[r2SCAN ΔSCF on r2SCAN+rVV10 geometries] bare Pd(111), C atom (in C2H5Ga; bonded to 3 H and C) of reacted GaEt3 (split into C2H5Ga (on Pd) and 2 × C2H5 (on Pd)), coverage 0.95 per nm² (remark: not checked against measurements; other products may be lower; a charge-transfer final state, so the main line may lie higher): ΔBE (C 1s, adsorbate-free surface WF added) vs. C bonded to 3 H and C in TEGa gas = -0.36 eV, final-state (screening) part of the C 1s shift (relative to C bonded to 3 H and C in gaseous GaEt3, after adding the adsorbate-free surface's work function) = -1.66 eV
[HSE06 ΔSCF on r2SCAN+rVV10 geometries] hydroxylated wurtzite ZnO(0001), with 5.6 bridging OH per nm², surface Zn atom (bonded to 4 O; 1.3 Å below the adsorbate-free surface's top heavy atom) beside intact adsorbed iPrOH, coverage 0.92 per nm² (remark: the slab has an unscreened polarization field; the slab's own field lowers the top's lines by roughly 0.2 eV against the substrate's; its calibration, in a metal, may not carry over; at best metastable, as a reacted form is lower; a bond of the surface opens): BE(Zn 2p3/2) relative to E_vac of the surface prior to adsorption (single-line experimental calibration) = 1024.80 eV
[rev-vdW-DF2] SiH3 adsorbed on Ru/Si-terminated CsCl-type RuSi(110) precovered with 3.1 PF3 per nm², slab cell with a surface area of 0.97 nm²: net Bader charge of the adsorbate = 0.13 e, work function change upon adsorption, ΔΦ = -0.08 eV, highest harmonic wavenumber of the adsorbate = 2129 cm-1
[r2SCAN+rVV10 with HSE06 band edges] ZnMgSe2 (P-4m2), Cu substitutional on Mg, alloy with ordered site occupancies (remark: this method missed its lab check): most positive stable charge state = 1 e, lowest stable charge state = -1 e
[PBEsol on HSE06 geometries] h-boron nitride (P6_3/mmc), N-on-B antisite adjacent to interstitial H, at the measured lattice, charge 0, spin 1/2, about Cs symmetry, nucleus: H with 1 N at 1.00 Å, part of the defect, 1.99 Å from the atom with the most spin: ¹H isotropic hyperfine coupling constant = 6.39 MHz, ¹H anisotropic hyperfine constant b (A∥ = a + 2b) = 5.69 MHz, site spin magnetisation (Voronoi-cell integration) = 0.013 electrons
[r²SCAN] CuAu-type GaInAs2, Sn substitutional on In adjacent to a Ga vacancy defect, ordered alloy, lowest-energy configuration for each charge state (remark: not checked against measurements): minimum principal component of the elastic dipole tensor, charge state -2, Fermi level at the valence band maximum (positive for expansion) = -6.8 eV, middle principal elastic dipole moment at charge -2, Fermi level at VBM (sign convention: positive expands the crystal) = -6.2 eV, largest elastic dipole eigenvalue at charge -2, Fermi energy at the valence-band maximum (positive if the lattice expands) = -4.1 eV
[HSE06 ΔSCF on r2SCAN+rVV10 geometries] SH/H-terminated Ge(100)-(2×1) (one of each per dimer, all SH on the same side of the dimer row), surface S atom (bonded to Ge, and to Hf of the adsorbate; accepting an H bond from S; 0.1 Å below the adsorbate-free surface's top heavy atom) beside the adsorbed product of the step S-H* + HfCl4 → S-HfCl3* + HCl, coverage = 0.78/nm2 (remark: its lab check passed, but had no case like this; the product may have lower forms): BE(S 2p3/2) relative to E_vac of the surface prior to adsorption (single-line experimental calibration) = 166.27 eV
[r²SCAN] O_i in the interface region of Al2O3 on As-terminated In0.5Ga0.5As(001), 0.4 Å into the In0.5Ga0.5As from interface 1, the upper As-terminated (001) face of In0.5Ga0.5As against Al2O3, bonded to 3 Al at charge 0, bonded to 3 Al at charge -2 (remark: one site in one model; one charge is only metastable; the defect moves or rebonds away from this site; its depth differs with its charge; the same calculation in HSE06 missed its lab check): thermodynamic charge-state transition energy (0/-1) from the valence band top of In0.5Ga0.5As = -1.11 eV